Computed values

| compound | symmetry | system | theory | remark | result |
|---|---|---|---|---|---|
| monoclinic NiPt2Zr3 | P2_1/m | - | r2SCAN-L | - | density of states within about 0.4 eV of the Fermi level 0.751 states/eV per atom |
| Mg4RhNiAuAg | R3m | 1 + 1 superlattice | BLYP | - | density of states within about 0.4 eV of the Fermi level 0.432 states/eV per atom |
| SrPd2Ga | Pmmn | - | r2SCAN | - | density of states within about 0.4 eV of the Fermi level 0.326 states/eV per atom |
| body-centered cubic Ag | - | - | PBEsol+D3 | - | density of states within about 0.4 eV of the Fermi level 0.270 states/eV per atom |
| tetragonal FeNi4 | I4/m | - | TASK | - | density of states within about 0.4 eV of the Fermi level 0.924 states/eV per atom; spin polarisation near the Fermi level -72.57 %; largest spin moment on one atom 3.200 μB |
| cubic CoCr4Rh | F-43m | superlattice with 1/1 periodicity | PBEsol | - | density of states within about 0.4 eV of the Fermi level 0.994 states/eV per atom |
| rhombohedral MoNbS4 | R3m | superlattice with 2/2 periodicity | BEEF-vdW | - | density of states within about 0.4 eV of the Fermi level 0.376 states/eV per atom |
| tetragonal CaGa8La2Mg | P-4m2 | superlattice with 2/2 periodicity | HSE06 | - | density of states within about 0.4 eV of the Fermi level 0.440 states/eV per atom |
| rhombohedral Co3RuTaTi | R3m | - | r2SCAN+rVV10 | - | density of states within about 0.4 eV of the Fermi level 1.329 states/eV per atom |
| tetragonal BiTeU | P4/nmm | - | PBEsol | - | density of states within about 0.4 eV of the Fermi level 2.213 states/eV per atom; spin polarisation near the Fermi level 87.13 %; largest spin moment on one atom 2.429 μB |
| Gd2B3C2 | Cmmm | - | PBEsol+SOC | - | density of states within about 0.4 eV of the Fermi level 0.316 states/eV per atom; largest spin moment on one atom 6.760 μB; largest orbital moment on one atom, in size 0.020 μB |
| orthorhombic Nb5Pd2V5 | Pmmm | superlattice with 1/1 periodicity | r2SCAN | - | density of states within about 0.4 eV of the Fermi level 1.118 states/eV per atom |
| orthorhombic Ba2Ca2CdMg3 | Cmm2 | superlattice with 2/2 periodicity | mBEEF | - | density of states within about 0.4 eV of the Fermi level 0.854 states/eV per atom |
| Pt3PdCoNiGe6 | Pm | - | HSE06 | - | density of states within about 0.4 eV of the Fermi level 0.143 states/eV per atom |
| tetragonal In2LiSnSr | I4mm | - | PBEsol | - | density of states within about 0.4 eV of the Fermi level 0.221 states/eV per atom |
| orthorhombic B2CNiPtY | Cmmm | superlattice with 2/2 periodicity | HISS+SOC | - | density of states within about 0.4 eV of the Fermi level 0.288 states/eV per atom |
| tetragonal Co2Ge2MoPd | P4mm | - | optB88-vdW | doubtful: the average over energy may be far from the value at the Fermi level itself, and can even change the other way | density of states within about 0.4 eV of the Fermi level 1.048 states/eV per atom |
| RuO2 | P42/mnm | - | SCAN | - | density of states within about 0.4 eV of the Fermi level 0.576 states/eV per atom |
| tetragonal CePt4 | I4/mmm | - | r2SCAN | - | density of states within about 0.4 eV of the Fermi level 1.527 states/eV per atom |
| CoIrNiPtCu6 | Pm | 1 + 1 superlattice | r2SCAN | - | density of states within about 0.4 eV of the Fermi level 0.585 states/eV per atom; spin polarisation near the Fermi level -17.40 %; largest spin moment on one atom 1.925 μB |
| monoclinic CdMgNSc | P2/m | superlattice with 3/3 periodicity | r2SCAN | - | density of states within about 0.4 eV of the Fermi level 0.607 states/eV per atom |
| Pd6CuAuIn2 | C2 | 1 + 1 superlattice | PBEsol | - | density of states within about 0.4 eV of the Fermi level 0.433 states/eV per atom |
| tetragonal Ca2CdGa6Li | P-4m2 | superlattice with 1/1 periodicity | revTPSS | - | density of states within about 0.4 eV of the Fermi level 0.312 states/eV per atom |
| LaZrCo2Ge2 | P-3m1 | - | HSE06 | - | density of states within about 0.4 eV of the Fermi level 0.414 states/eV per atom |